First-principles data

Formula & Symmetry & System & Theory & Remark & Atomic spin population (Voronoi partitioning) [electrons] & s-projected spin magnetization within the atom's PAW sphere [electrons] & PAW-sphere p spin population of the atom [electrons] & d contribution to the site's PAW-sphere spin magnetisation [electrons] & N$_{f}$↑ − N$_{f}$↓ in the atom's PAW sphere [electrons] \\
\hline
diamond cubic Si & Fd-3m & interstitial Ta, charge +1, spin 1, about C3v symmetry, nucleus: Ta with 10 Si at 2.44 to 2.81 Å, part of the defect and with the most spin & HSE06 hybrid DFT & the ground state is unsure; sensitive to the k-mesh & 0.745 & 0.110 & 0.001 & 0.611 & -0.001 \\